Computed values

r2SCAN+rVV10 run on H₂ adsorption complex on clean W(110), intact molecule, surface coverage 0.88 nm^-2 (remark: partly dissociated, with a bond stretched by over 18%; at best metastable, as a reacted form is lower in r2SCAN+rVV10) finished: sum of the net atomic Bader charges over the adsorbate = -0.19 e, adsorbate-induced work function change = -0.17 eV